Simulation summary

## Ru(0001) with a quarter monolayer of atomic oxygen adsorbed at hcp hollows in a (2×2) arrangement, surface Ru atom (bonded to O and 9 Ru, and to Cl of the adsorbate; 1.1 Å below the adsorbate-free surface's top heavy atom; one of 2 alike) beside reacted MoO2Cl2 (split into ClMoO2 (on O and Ru) and Cl (on Ru)), coverage 0.99 per nm²
r2SCAN ΔSCF on r2SCAN+rVV10 geometries results
remark: its lab check passed, but had no case like this; other products may be lower
core-level Ru 3d5/2 binding energy (from the Fermi level, calibrated to one measured line): 280.14 eV
core-level Ru 3d5/2 binding-energy shift (relative to the substrate's own line): 0.15 eV
initial-state part of the Ru 3d5/2 shift (relative to the substrate's own line): 0.19 eV
final-state (screening) part of the Ru 3d5/2 shift (relative to the substrate's own line): -0.04 eV